Computed values

rhombohedral V2CAs2 [R-3m], 2D form, 1 ML by LDA => electronic density of states near the Fermi level (within about 0.2 eV) 0.706 states/eV per atom
Ta3WRu2 [P4/mmm], (101) surface, 6.0 Å film by r²SCAN => electronic density of states near the Fermi level (within about 0.2 eV) 1.036 states/eV per atom
ZrAuZn2, (110) thin film, thickness of about 9 Å, with substitution of the outermost Zn by Ga by r²SCAN => electronic density of states near the Fermi level (within about 0.2 eV) 0.472 states/eV per atom
YbAl2Ge2, (0001) film, about 14 Å thick, with In for the outermost Al by HSE (remark: doubtful) => electronic density of states near the Fermi level (within about 0.2 eV) 0.162 states/eV per atom
tetragonal PdIn2 [I4/mcm] by BLYP (remark: doubtful) => electronic density of states near the Fermi level (within about 0.2 eV) 0.370 states/eV per atom
tetragonal Ru2CoNi2Al5 [P4mm] by r²SCAN+rVV10 => electronic density of states near the Fermi level (within about 0.2 eV) 0.360 states/eV per atom
orthorhombic NiSi2P3 [Imm2] by r²SCAN+rVV10 => electronic density of states near the Fermi level (within about 0.2 eV) 0.220 states/eV per atom
orthorhombic InTeS(100) [Cmcm], t_film = 7.8 Å by HSE12s+SOC (remark: doubtful) => electronic density of states near the Fermi level (within about 0.2 eV) 0.288 states/eV per atom
IrRhZn4Si2, (11-20) film, about 8 Å thick by vdW-DF-C09 => electronic density of states near the Fermi level (within about 0.2 eV) 0.295 states/eV per atom
Nb3B4 [Immm], (010) surface, 8.2 Å film by BEEF-vdW => electronic density of states near the Fermi level (within about 0.2 eV) 0.541 states/eV per atom
Ta3Ru2Al [P4/mmm] by HSE => electronic density of states near the Fermi level (within about 0.2 eV) 0.420 states/eV per atom
monoclinic Pt3S2Se2Te2 [C2/m] by BEEF-vdW => electronic density of states near the Fermi level (within about 0.2 eV) 0.246 states/eV per atom